Compound & Space group & Case & Method & Remark & Result \\
\hline
SrNiF4 (010) surface & Cmc21, No. 36 & 14.3 Å thick film & HISS & not the ground state & largest local magnetic moment (spin contribution) 1.814 μ_B \\
LaRuSbO6 (11-20) surface & P312, No. 149 & 5.3 Å thick film & DFT-r2SCAN & - & largest local magnetic moment (spin contribution) 0.869 μ_B \\
InMnF3 & Ama2, No. 40 & - & DFT-HSE06 & not the ground state & largest local magnetic moment (spin contribution) 4.321 μ_B \\
LiH2N & - & neutral H vacancy in a sheet, 48-atom cell & DFT-HSE06 & doubtful: the result may have an error that comes from the set-up or the analysis & largest local magnetic moment (spin contribution) 0.284 μ_B \\
AcMnOTe2 & C2/m & - & DFT-HSE06 & not the ground state & largest local magnetic moment (spin contribution) 4.430 μ_B \\
VPtSe4 & - & two-dimensional crystal & DFT-PBEsol & doubtful: the moment doesn't fit the electron count, so bands are partly filled on this k-mesh & largest local magnetic moment (spin contribution) 0.916 μ_B \\
BaCoF6 & R-3m & (11-20) surface, 7.3 Å film & DFT-r2SCAN & - & largest local magnetic moment (spin contribution) 3.445 μ_B \\
Cu2MoBr6 & - & sheet & DFT-PBEsol & - & largest local magnetic moment (spin contribution) 1.648 μ_B \\
Mg2Ga2AlVS6Se2 & Cm, No. 8 & - & DFT-r2SCAN & - & largest local magnetic moment (spin contribution) 1.849 μ_B; median optical transition energy E_med 6.181 eV; mixing enthalpy with respect to Cm MgGaAlS3Se and Cm MgGaVS3Se -0.846 meV per atom \\
orthorhombic perovskite YScO3 & - & Te_Sc center, substituted fraction x = 1/8 & r2SCAN+D3(BJ) & doubtful: the cell may not be fully relaxed & largest local magnetic moment (spin contribution) 0.205 μ_B \\
Ca4MnHgO6 & C2/m, No. 12 & - & TASK & - & largest local magnetic moment (spin contribution) 4.581 μ_B \\
corundum-type V2O3 & R-3c & (11-20) surface, 4.8 Å film & DFT-HSE06 & - & largest local magnetic moment (spin contribution) 1.939 μ_B \\
ZnN6 & C2, No. 5 & Mo_Zn center, dopant: Mo, 12.5% & DFT-HSE06 & doubtful: differences from other cells or methods may come from unequal k-meshes, smearings or other settings & largest local magnetic moment (spin contribution) 1.240 μ_B \\
KTaO3 & C2/c, No. 15 & neutral V_Ta center (4-fold site), periodic cell with 40 atoms & DFT-r2SCAN & - & largest local magnetic moment (spin contribution) 0.651 μ_B \\
NaFeGe2O6 pyroxene (001) surface & - & 5.3 Å thick film & WC & not the ground state & largest local magnetic moment (spin contribution) 3.957 μ_B \\
Gd2SiO5 & P21/c, No. 14 & - & DFT-r2SCAN & - & largest local magnetic moment (spin contribution) 6.931 μ_B \\